Computed values

- P-3m1 HfS2 doped with 1.7×10^21 cm^-3 Cl on S sites (5.56% substitution), bulk layered crystal, periodic array of neutral dopants, at the undoped r2SCAN+rVV10 lattice: r²SCAN on r²SCAN+rVV10 geometries (remark: the same calculation in HSE06 missed its lab check) [m_opt(SOC) − m_opt(no SOC)]/m_opt(no SOC) for the rigid-band pristine host with the same number of electrons 0.0 %
- SnO2 (P42/mnm) doped on the O site at an atomic ratio I/(I + O) = 1.04% (5.7×10²⁰ cm⁻³), periodic array of neutral dopants, at the undoped r2SCAN lattice, site symmetry m: r²SCAN (remark: the same calculation in HSE06 missed its lab check; another form is close in energy, and other methods may prefer it) [m_opt(SOC) − m_opt(no SOC)]/m_opt(no SOC) for the rigid-band pristine host with the same number of electrons 0.0 %